hexagonal SrRh₄Ga₆ (P6̄m2), neutral H interstitial, 33-atom supercell, elemental reference states by DFT-r2SCAN → formation energy -0.06 eV
trigonal NbMoCoAl₉ (P312), neutral Al monovacancy (site 3 of 4), 36-atom supercell, elemental reference states by DFT-r2SCAN (remark: doubtful) → formation energy 1.21 eV